First-principles data

- ordered LiTa0.5Nb0.5O3 (space group R3, no. 146), +1.5% (0001) biaxial strain, out-of-plane dimension fixed: SevenNet-l3i5 (machine-learned potential) energy relative to the unstrained cell 4.839 meV/atom, mean in-plane stress, positive in tension 4.333 GPa
- GaAl2PAs2 (space group P3m1, no. 156), biaxially strained by +1% in the (0001) plane: GFN1-xTB (tight binding) energy relative to the unstrained cell 1.846 meV/atom, mean in-plane stress, positive in tension 1.303 GPa
- Na2TiO3 (space group C2/c, no. 15), uniaxially strained by +0.5% along [001]: PBEsol energy relative to the unstrained cell 0.159 meV/atom, uniaxial stress, positive in tension 0.840 GPa
- ordered Ga0.5Al0.5P (space group P-4m2, no. 115), biaxially strained by -0.5% in the (001) plane: GFN1-xTB (tight binding) energy relative to the unstrained cell 0.357 meV/atom, mean in-plane stress, positive in tension -0.514 GPa
- cubic BaSnO3 (space group Pm-3m, no. 221), biaxially strained by +1.5% in the (111) plane: PET-MAD-S 1.6 (machine-learned potential) energy relative to the unstrained cell 6.152 meV/atom, mean in-plane stress, positive in tension 4.581 GPa
- ordered Sc0.6In0.4N (space group I4/mmm, no. 139), +1.5% (110) biaxial strain, out-of-plane dimension fixed: PBEsol energy relative to the unstrained cell 6.941 meV/atom, mean in-plane stress, positive in tension 6.342 GPa
- Zr3Al3C5 (space group P63/mmc), -1.2% biaxial strain in the (11-20) plane: PET-OMat-S (machine-learned potential) energy relative to the unstrained cell 4.628 meV/atom, mean in-plane stress, positive in tension -5.096 GPa
- SnSb2Te4, 2D form, biaxial strain ε∥ = -0.8%: PBE energy relative to the unstrained cell 1.184 meV/atom, mean in-plane stress, positive in tension -0.812 N/m
- ScCu2InO4 (space group P-3m1, no. 164), uniaxially strained by +2% along [1-100]: MACE-MPA-0+D3(BJ) (machine-learned potential) energy relative to the unstrained cell 2.407 meV/atom, uniaxial stress, positive in tension 2.853 GPa
- LaLuCO (space group R3m, no. 160), uniaxially strained by -1.5% along [0001]: SevenNet-0 (machine-learned potential) energy relative to the unstrained cell 1.420 meV/atom, uniaxial stress, positive in tension -1.779 GPa
- LuMo6S8 (space group R-3), +1.2% biaxial strain in the (0001) plane: LDA energy relative to the unstrained cell 2.274 meV/atom, mean in-plane stress, positive in tension 1.874 GPa
- NaMnBi (space group P4/nmm, no. 129), +1.5% (110) biaxial strain, out-of-plane dimension fixed: PET-OMat-S (machine-learned potential) energy relative to the unstrained cell 1.899 meV/atom, mean in-plane stress, positive in tension 0.707 GPa
- ordered Sn0.75Ge0.25O2 (space group I-42m, no. 121), biaxially strained by +2.4% in the (001) plane: PET-MAD-S 1.6 (machine-learned potential) energy relative to the unstrained cell 16.98 meV/atom, mean in-plane stress, positive in tension 10.07 GPa
- TiVO4 (space group P-421m, no. 113), under uniaxial strain of -3% in the [001] direction, other dimensions fixed: PET-OMat-S (machine-learned potential) energy relative to the unstrained cell 11.89 meV/atom, uniaxial stress, positive in tension -12.49 GPa
- WSSe (space group P-3m1, no. 164), biaxially strained by +2.4% in the (0001) plane: PET-OMat-S+D3(BJ) (machine-learned potential) energy relative to the unstrained cell 16.24 meV/atom, mean in-plane stress, positive in tension 5.601 GPa
- Sn3Ge4Si3 (space group Cm), -1% biaxial strain in the (001) plane: GFN1-xTB (tight binding) energy relative to the unstrained cell 1.748 meV/atom, mean in-plane stress, positive in tension -1.025 GPa